First-principles data

At the PBEsol level, the (010) face of MoCr [Cmmm] (film 8.5 angstroms in thickness) shows a surface energy σ of 3.1 J/m2.
At the rMS-RPBEl level, the (11-20) face of PdSe [R3m] (film 15.9 angstroms in thickness) shows an average DOS within approximately ±0.2 eV of the Fermi level of 0.376 states/eV per atom.
According to GAM, CsHgTlCl6 [P312] (remark: doubtful) has a hole effective mass (harmonic mean over directions) of 4.687 m_0.
At the LDA level, arsenic incorporated on the sulfur sublattice (As_S) (site 2 of 4) in SnBi4S7 [P-3m1] (1/21 substitution) (remark: doubtful: the moment doesn't fit the electron count, so bands are partly filled on this k-mesh) shows a net spin magnetization integrated over the cell of 0.744 μB and a largest single-site spin moment (m_max) of 0.150 μB.